Calculated properties

With r2SCAN meta-GGA, we obtain for cubic Li2O6TeTi [Fm-3m, No. 225] an onset of strong absorption (10 per μm) of 3.614 eV, a reflectance at 589 nm of 14.28 %, a refractive index at 589 nm of 2.215, an extinction coefficient at 589 nm of 0.000, a refractive index at 193 nm of 1.756 and an extinction coefficient at 193 nm of 0.743. With PBEsol+D3(BJ), we obtain for hexagonal AgF2Na [P6_3/mmc, No. 194] an onset of strong absorption (10 per μm) of 4.094 eV, a reflectance at 589 nm of 8.390 %, a refractive index at 589 nm of 1.815, an extinction coefficient at 589 nm of 0.029, a refractive index at 193 nm of 1.618 and an extinction coefficient at 193 nm of 0.762. With r²SCANh, we obtain for Sr3La2O5Te [P4/mmm] an onset of strong absorption (10 per μm) of 4.244 eV, a reflectance at 589 nm of 14.35 %, a refractive index at 589 nm of 2.219, an extinction coefficient at 589 nm of 0.026, a refractive index at 193 nm of 1.983 and an extinction coefficient at 193 nm of 1.566. With MGGAC, we obtain for tetragonal MgS2SeSn2 [I4/mmm, No. 139] an onset of strong absorption (10 per μm) of 1.806 eV, a reflectance at 589 nm of 39.87 %, a refractive index at 589 nm of 4.174, an extinction coefficient at 589 nm of 0.998, a refractive index at 193 nm of 1.756 and an extinction coefficient at 193 nm of 1.602.